Mo4SSeTe6 (Cm), neutral Te antisite on the Mo site (Te_Mo) (site 3 of 4), 24 atoms per supercell; HSE06 (remark: doubtful: the run may have ended in a false, metastable or unconverged electronic or spin state); theoretical gap between the highest occupied and lowest unoccupied levels 0.000 eV
ZnO2 (Pa-3), Re substituting for Zn, 1 in 8; HSE06; theoretical gap between the highest occupied and lowest unoccupied levels 0.000 eV; total spin moment ms of the cell 7 μB; highest spin moment of any atom 0.739 μB
Cs2Co3S4 (C2/m), K replacing Cs (K_Cs), substituted fraction x = 1/8; r2SCAN; theoretical gap between the highest occupied and lowest unoccupied levels 0.186 eV
MgCu2SnSe4 (Pmn2_1); HSE06; theoretical gap between the highest occupied and lowest unoccupied levels 1.124 eV
rock-salt BaO (Fm-3m), Ge replacing O (Ge_O), substituted fraction x = 1/27; PBEsol+D3(BJ); theoretical gap between the highest occupied and lowest unoccupied levels 0.000 eV
BaCrO4 (I4_1/amd), Cs replacing Ba (Cs_Ba), substituted fraction x = 1/6; TPSSh; theoretical gap between the highest occupied and lowest unoccupied levels 0.000 eV
SrZnSb2 (I4/mmm), neutral Sr vacancy (V_Sr), 40 atoms per supercell; BLYP; theoretical gap between the highest occupied and lowest unoccupied levels 0.000 eV
orthorhombic MoO3, As replacing Mo (As_Mo), doped with 12.5% arsenic; rVV10; theoretical gap between the highest occupied and lowest unoccupied levels 0.212 eV
Cu2ZnSnS4 (I-4), Si replacing Zn (Si_Zn), substituted fraction x = 1/4; PBEsol; theoretical gap between the highest occupied and lowest unoccupied levels 0.000 eV
In3Ga2Al2Sb7 (Cm), neutral Ga antisite on the Sb site (Ga_Sb) (site 4 of 7), 42 atoms per supercell; TM; theoretical gap between the highest occupied and lowest unoccupied levels 0.000 eV
two-layer pseudowollastonite (CaSiO3), Cu replacing Ca (Cu_Ca) (site 2 of 2), substituted fraction x = 1/6; HSE06; theoretical gap between the highest occupied and lowest unoccupied levels 3.847 eV; total spin moment ms of the cell 1 μB; highest spin moment of any atom 0.791 μB
CsK3Mg2Pb2 (Pm), Tl replacing Pb (Tl_Pb) (7-fold site), doped with 25% thallium; HSE06; theoretical gap between the highest occupied and lowest unoccupied levels 0.000 eV
antifluorite Mg2Ge (Fm-3m); PBEsol; theoretical gap between the highest occupied and lowest unoccupied levels 0.083 eV; theoretical largest Eg near the Fermi energy 0.270 eV; vs experiment: band gap 0.57 eV (0 K, indirect)
SnGeSSe3 (C2/m), neutral Sn antisite on the S site (Sn_S), 24 atoms per supercell; vdW-DF-cx (remark: doubtful: a label or description may not fit the structure that was computed); theoretical gap between the highest occupied and lowest unoccupied levels 0.000 eV
As2Se3 (C2/m), Pd replacing As (Pd_As) (6-fold site), substituted fraction x = 1/12; r2SCAN; theoretical gap between the highest occupied and lowest unoccupied levels 0.113 eV
SnGe5Si2 (Pmm2), Pb replacing Sn (Pb_Sn), substituted fraction x = 1/4; LDA; theoretical gap between the highest occupied and lowest unoccupied levels 0.000 eV
HgZn7Se8 (Pm), Sb replacing Se (Sb_Se) (site 3 of 8), substituted fraction x = 1/16; HSE06; theoretical gap between the highest occupied and lowest unoccupied levels 0.000 eV
Na2RaAs2 (I4/mmm), P replacing As (P_As), substituted fraction x = 1/18; r2SCAN; theoretical gap between the highest occupied and lowest unoccupied levels 0.084 eV
hexagonal WSi2, Na replacing Si (Na_Si), substituted fraction x = 1/18; PBEsol; theoretical gap between the highest occupied and lowest unoccupied levels 0.000 eV
Pb2SnSe2Te (P-3m1); WC; theoretical gap between the highest occupied and lowest unoccupied levels 0.094 eV
Sr2SnO4 (Pbam), neutral interstitial Sr (Sr_i), 28 atoms per supercell; HSE06; theoretical gap between the highest occupied and lowest unoccupied levels 0.984 eV
YGaAl2N4 (Pm), neutral N vacancy (next to 3 Al), 32-atom cell; DD-r²SCANH; theoretical gap between the highest occupied and lowest unoccupied levels 1.719 eV; total spin moment ms of the cell 1 μB; highest spin moment of any atom 0.071 μB
CaFeOSe (P2_1); PBEsol; theoretical gap between the highest occupied and lowest unoccupied levels 0.359 eV
tetragonal AgGaS2, Te replacing Ag (Te_Ag), doped with 25% tellurium; HSE06; theoretical gap between the highest occupied and lowest unoccupied levels 0.693 eV; total spin moment ms of the cell 1 μB; highest spin moment of any atom 0.389 μB